Calculated properties

Task: estimate the r2SCAN+rVV10 result for cubic Hg4PoS3 (#215).
Answer: average volume per atom 28 Å^3/atom

Q: What does r²SCAN give for tetragonal Bi3AgRhTiCa (#129)?
A: The average volume per atom is 25 Å^3/atom.

Task: estimate the r²SCAN result for KNaBaMgI6 (Cc).
Answer: average volume per atom 45 Å^3/atom

Task: estimate the r2SCAN+rVV10 result for orthorhombic BiNi3S (#51).
Answer: average volume per atom 15 Å^3/atom

Task: estimate the r²SCAN result for GeRu2O5 (P-1) (no spin).
Answer: average volume per atom 11 Å^3/atom

Q: What does r²SCAN give for rocksalt strontium telluride?
A: The average volume per atom is 38 Å^3/atom.

Q: What does r²SCAN give for monoclinic Mo2YN5 (#14)?
A: The average volume per atom is 14 Å^3/atom.

Q: What does r²SCAN give for Ga2MoO6 (Pbcn)?
A: The average volume per atom is 11 Å^3/atom.

Task: estimate the r²SCAN result for orthorhombic In3La2N5 (#36).
Answer: average volume per atom 17 Å^3/atom

Task: estimate the r2SCAN+rVV10 result for ZrTaV2Se6 (P3).
Answer: average volume per atom 21 Å^3/atom

Q: What does HSE06 give for tetragonal FeBiO4 (#109)?
A: The average volume per atom is 12 Å^3/atom.

Q: What does r2SCAN+rVV10 give for rhombohedral Cd2TeSe (#160)?
A: The average volume per atom is 31 Å^3/atom.